{"compound": "amorphous InGaO_x (In/Ga = 1/2)", "system": "O atom (bonded to 2 In and 2 Ga; 3.08 Å from the defect) at interstitial H (charge -1; as H on metal; nearest metals In at 1.7 Å, In at 2.3 Å, Ga at 3.0 Å, In at 3.1 Å and Ga at 3.1 Å)", "method": "LAK on r2SCAN geometries", "remark": "such values missed their lab check; a learned potential made the glass; usually not the lowest form at this charge", "¹⁷O QCC (C_Q) [MHz]": -3.19}
{"compound": "MoO2Cl2 adsorbed on the clean TiC(100) surface", "system": "coverage 0.82 per nm², intact", "method": "rev-vdW-DF2", "shortest Mo(adsorbate)-C(surface) bond length [Å]": 1.91}
{"compound": "4H-carborundum", "system": "Si_C-v_C pair, 4H polytype, charge -1, C1 symmetry, local vibrational mode: the highest of 2, mainly a stretch of Si-Si, in a phonon gap", "method": "r2SCAN", "remark": "its lab check passed, but had no case like this", "harmonic wavenumber [cm-1]": 658, "harmonic wavenumber for ²⁸Si → ³⁰Si isotopic substitution at the Si atom of the defect [cm-1]": 648, "harmonic frequency for ³⁰Si substituted for ²⁸Si on a single Si atom 2.16 Å from the defect Si [cm-1]": 653}
{"compound": "rutile titanium(IV) oxide", "space_group": "P42/mnm", "system": "Tc_Ti defect, charge 0, spin 3/2, about D2h symmetry, nucleus: Ti with 6 O at 1.92 to 1.99 Å, 3.57 Å from the atom with the most spin, mean of 4 alike", "method": "DD-PBE0 on HSE06 geometries", "remark": "not checked against measurements", "e²qQ/h of ⁴⁷Ti [MHz]": -16.2}
{"compound": "clean TiN(100) surface", "system": "ordered monolayer of the sulfonic acid C8H18O3S (R-SO3H → RSO3* + ½ H2, R = octyl), 3.74 molecules per nm², 1 per cell", "method": "rev-vdW-DF2", "remark": "this kind of calculation missed its lab check; such tilts were far too large", "chain tilt angle from the surface normal [degrees]": 52}
{"compound": "bare hexagonal La2O3(0001) surface", "system": "F atom (bonded to Mo, and to 2 La of the surface; one of 2 alike) of intact adsorbed MoF6, coverage 0.83 per nm²", "method": "HSE06 ΔSCF on r2SCAN+rVV10 geometries", "remark": "not checked against measurements; partly dissociated, with a bond stretched by over 18%; at best metastable, as a reacted form is lower; a bond of the surface opens; a little less sure, as it converged slowly", "F 1s binding energy shift relative to F bonded to Mo in gas-phase MoF6 [eV]": -4.10}
{"compound": "CaF2", "space_group": "Fm-3m", "system": "La on Ca's site, net spin 1 μB at charge 0 and 0 μB at charge -1, in a metastable form at charge 0", "method": "HSE06 + one-dimensional multiphonon theory", "remark": "near or past the s-wave limit, so it only shows fast capture; such values missed their lab check badly, and real capture can be far faster", "electron capture cross section by direct multiphonon emission at room temperature for the defect in charge state 0 [cm²]": 5.7e-14, "electron capture cross section by direct multiphonon emission at 150 K for the defect in charge state 0 [cm²]": 8.3e-14, "electron capture cross section by direct multiphonon emission at 450 K for the defect in charge state 0 [cm²]": 4.5e-14, "electron trapping coefficient at room temperature via direct multiphonon emission, trap charge state 0 prior to capture [cm³/s]": 9e-07, "apparent activation energy for thermally activated electron capture, from σ_n(T) near 300 K, capture at charge 0 [eV]": -0.01}
{"compound": "Si52N56H16 model of Si-rich a-SiN:H with 13% hydrogen content", "system": "one H2 molecule", "method": "r2SCAN on r2SCAN+rVV10 geometries", "remark": "not checked against measurements; the glass is a bond-switching model", "insertion energy at the most favorable site (from the gas phase, negative when bound, median across 5 cells) [eV]": -0.01}
{"compound": "amorphous GaZnO_x (Ga/Zn = 1/2)", "system": "Ga atom (with a share of the trapped electrons; neighbours O at 1.83, 1.89 and 1.96 Å; nearest metal Zn at 2.55 Å; 1.4 Å from the defect) at an O vacancy (charge 0; the missing O was bonded to 1 Ga and 3 Zn; nearest metals Ga at 1.4 Å, Zn at 1.6 Å, Zn at 2.2 Å, Zn at 2.3 Å and Zn at 3.2 Å)", "method": "r2SCAN", "remark": "not checked against measurements; a learned potential made the glass; with the core hole its sign may differ", "initial-state Ga 1s binding energy relative to the average for gallium in the defect-free film [eV]": -0.51, "Ga 1s binding energy shift in the initial-state approximation, relative to the same atom without the defect [eV]": 0.16}
{"compound": "Mo(110), with half a layer of O in threefold hollows (2×1)", "system": "surface Mo atom (bonded to 10 Mo, and to O of the adsorbate; 1.2 Å below the adsorbate-free surface's top heavy atom) beside reacted BuPO3H2 (split into C4H10O3P (on Mo) and H (on O)), coverage 0.55 per nm²", "method": "r2SCAN on r2SCAN+rVV10 geometries", "remark": "other products may be lower", "ground-state Bader charge of Mo [e]": 0.29, "Bader charge on core-ionised Mo, counting the hole's positive charge [e]": -0.14}
{"compound": "rock-salt magnesium monoxide", "system": "Sn_Mg defect, net spin 1 μB at charge +1 and 0 μB at charge 0", "method": "HSE06 + one-dimensional multiphonon theory", "remark": "one charge is never the lowest (negative U); such values missed their lab check badly, and real capture can be far faster", "electron capture cross section by direct multiphonon emission at room temperature for the defect in charge state +1 [cm²]": 7.9e-14, "electron capture cross section by direct multiphonon emission at 150 K for the defect in charge state +1 [cm²]": 1.3e-13, "electron capture cross section by direct multiphonon emission at 450 K for the defect in charge state +1 [cm²]": 7.5e-14, "electron trapping coefficient at room temperature via direct multiphonon emission, trap charge state +1 prior to capture [cm³/s]": 1.6e-06, "apparent activation energy for thermally activated electron capture, from σ_n(T) near 300 K, capture at charge +1 [eV]": -0.01}
{"compound": "amorphous InZnO_x (In/Zn = 1/5)", "system": "H atom (neighbours In at 1.81 Å (which has 4 O), In at 1.92 Å (5 O); nearest O at 2.75 and 2.85 Å) at an O vacancy holding one H (charge 0; as H on metal; the missing O was bonded to 3 In; nearest metals In at 2.1 Å, In at 2.2 Å, In at 2.8 Å, In at 3.5 Å and Zn at 3.6 Å)", "method": "LAK on r2SCAN geometries", "remark": "not checked against measurements; a learned potential made the glass; it may ionize in a larger cell; this form is never the stable one in HSE06", "isotropic ¹H HFCC [MHz]": 48.4, "principal hyperfine parameter A_ii of ¹H (smallest in magnitude) [MHz]": 45.4, "¹H HFCC (intermediate-magnitude principal component) [MHz]": 46.3, "principal value of A(¹H) with the largest magnitude [MHz]": 53.5}